First-principles data

Formula & Space group & System & Theory & Remark & Result \\
\hline
amorphous In-Ga-O with In:Ga = 2:1 & - & O atom (bonded to 4 In; 2.97 Å from the defect) at an O vacancy holding one H (charge -1; as H on metal; the missing O was bonded to 2 In and 1 Ga; nearest metals Ga at 1.6 Å, In at 1.9 Å, In at 2.4 Å, In at 3.1 Å and Ga at 3.1 Å) & LAK on r²SCAN geometries & such values missed their lab check; a learned potential made the glass; metals trap two of the electrons, and in HSE06 such forms are almost never as stable as charge +1 & oxygen-17 quadrupolar coupling C_Q 2.34 MHz \\
CuInP2S6-type monolayer of CuBiP2Se6 in its polar form & - & the polar form is taken with its dipole pointing up, in an applied vertical field D/ε0, positive upward, atoms held fixed, steps are vacuum above minus below, without the applied field's own drop & r²SCAN+rVV10 & not checked against measurements & potential jump in a 2 V/nm applied perpendicular field 1410.9 mV \\
zinc-blende AlAs & F-43m & Al on As's site, net spin 2 μB at charge 0 and 1 μB at charge -1 & HSE06 + one-dimensional multiphonon theory & from an extrapolated curve; other routes probably dominate; such values missed their lab check badly, and real capture can be far faster & hole-capture cross section of the -1 charge state at 150 K, direct multiphonon process 8.9e-24 cm²; hole-capture cross section of the -1 charge state at 450 K, direct multiphonon process 3.3e-19 cm²; direct multiphonon rate coefficient for hole capture at T = 300 K into the defect with initial charge q = -1 7.2e-14 cm³/s; activation energy of the hole capture cross section near 300 K for charge state -1 0.27 eV \\
(0001) surface of β-Si3N4 terminated by F (6.0 nm⁻²) and NH (6.0 nm⁻²) & - & etch step (*N)2SiF2 + CF4(g) → (*N)SiF3 + *N(CF3) (CF4 breaking the Si-N back bond; once the site has reacted with 1 HF; the site also has a dative bond to *NH2), 1.50 nm² cell & transition-state theory on RPBE//r²SCAN+rVV10 & r2SCAN+rVV10 missed its lab check on barriers & log10 of the rate of passage through the TS in s⁻¹ per free site from the gas-phase reactant at 1 Torr and 25 °C -63.7; log10 of the rate of passage through the TS in s⁻¹ per free site from the gas-phase reactant at 1 Torr and 250 °C -35.8; log10 of the rate of passage through the TS in s⁻¹ per free site from the gas-phase reactant at 1 Torr and 600 °C -20.7 \\
alpha-germanium & - & In–P complex (In_Ge–P_Ge), at the measured lattice, charge 0, C3v symmetry, atom: the defect's P, with 3 Ge and 1 In as neighbours & r2SCAN & - & highest local vibrational mode (LVM) frequency with only this atom allowed to move 315 cm^-1; Einstein-oscillator wavenumber ν̃_E for one atom vibrating along its second-stiffest axis in an otherwise rigid lattice 315 cm^-1; lowest principal Einstein frequency of the atom with the rest of the lattice held fixed 313 cm^-1 \\
gas-phase dissociation LaH(NMe2)2 → La(NMe2)2 + H & - & - & CCSD(T)//ωB97X-D3(BJ) & not checked against measurements & bond dissociation energy (BDE) at 0 K 2.85 eV \\
diamond cubic elemental silicon & Fd-3m, no. 227 & Au–Ga complex (Au_Si–Ga_Si), charge +1, spin 1/2, about Cs symmetry, nucleus: Si with 3 Si at 2.33 to 2.37 Å and 1 Au at 2.44 Å, 4.09 Å from the atom with the most spin, mean of 2 alike & DD-PBE0 on HSE06 geometries & rough, as it's sensitive to the k-mesh; the isotropic part lacks core polarization & isotropic hyperfine interaction with the ²⁹Si nucleus -14.3 MHz; ²⁹Si anisotropic HFCC A_aniso (A∥ = A_iso + 2A_aniso) -8.19 MHz \\
Ta2N & P-31m & Ge migration by the vacancy mechanism, on Ta's site, paired with a vacancy of Ta & optB86b-vdW on r²SCAN geometries & not checked against measurements; activation energies built on it missed their lab check & activation energy for migration in the [001] direction 3.78 eV; upper bound on the 3D migration barrier 3.83 eV; maximum saddle-point energy of the dopant-moving jumps, with the lowest dopant–vacancy pair as zero 3.78 eV \\
cassiterite (stannic oxide) & - & Al–Nb complex (Al_Sn–Nb_Sn), in its lowest form at each charge & HSE06 & not checked against measurements & lowest principal elastic dipole moment at charge 0 (positive sign: defect expands the lattice) -18.5 eV; middle principal value of the elastic dipole tensor P_ij at q = 0 (positive = expands the crystal) -14.0 eV; largest principal value of the elastic dipole tensor in charge state 0 (positive for lattice expansion) -9.2 eV \\
reaction HN(CH3)2* → N(CH3)2* + H* on Al-terminated γ-TiAl(110) precovered with 17.5 Al per nm² & - & 1.37 nm² cell & rev-vdW-DF2 & this method missed its lab check on clean surfaces' barriers & intrinsic activation energy of the surface step, from the adsorbed reactant 0.84 eV; reverse activation energy relative to the separately adsorbed products 1.22 eV; transition-state energy referenced to the vapor-phase reactant -0.27 eV; transition-state energy relative to that on the clean surface, both referenced to the gas phase -0.18 eV \\
amorphous In-Ga oxide (In:Ga = 1:5) & - & Ga atom (bonded to 4 O; 3.50 Å from the defect) at interstitial H (charge -1; as H on metal; nearest metals Ga at 1.7 Å, Ga at 1.8 Å, Ga at 2.7 Å, Ga at 3.2 Å and Ga at 3.2 Å) & r2SCAN & such values missed their lab check; a learned potential made the glass; usually not the lowest form at this charge & C_Q(⁷¹Ga) 18.1 MHz; asymmetry parameter of the nuclear quadrupole interaction 0.72 \\
OH-terminated α-cristobalite SiO2(101) with 4.9 single Si-OH groups per nm² & - & band of the Si-O stretch of OH bonded to Si (one mode per cell) at the reacting site after the step O-MoCl4* + H2S → O-MoCl3(SH)* + HCl (earlier: MoCl5 binds at O-H and loses Cl as HCl), 1.6 nm² cell & PBEsol & such values missed their lab check in r2SCAN+rVV10; the product may have lower forms & harmonic frequency 890 cm^-1 \\